- Mg2Ag3Cd3 (space group P-6m2), +1.6% uniaxial strain along [1-100], other dimensions held: r2SCAN density of states N(E) averaged over approximately E_F ± 0.2 eV 0.301 states/eV per atom, ΔE vs. the undeformed cell 1.376 meV/atom, uniaxial stress (tension positive) 1.687 GPa
- tetragonal zirconium manganese germanide ZrMnGe (space group I4/mmm), +2.25% uniaxial strain along [001], other dimensions held: BEEF-vdW density of states N(E) averaged over approximately E_F ± 0.2 eV 0.744 states/eV per atom, degree of spin polarisation around E_F -3.08 %, maximum site-projected spin moment 2.313 Bohr magnetons, ΔE vs. the undeformed cell 5.478 meV/atom, uniaxial stress (tension positive) 4.715 GPa
- tetragonal HfAu4 intermetallic (space group I4/m), on the lattice of TiAu4: r²SCAN+SOC density of states N(E) averaged over approximately E_F ± 0.2 eV 0.235 states/eV per atom
- Pb3Si2C3 (space group Fmm2): vdW-DF2 density of states N(E) averaged over approximately E_F ± 0.2 eV 0.707 states/eV per atom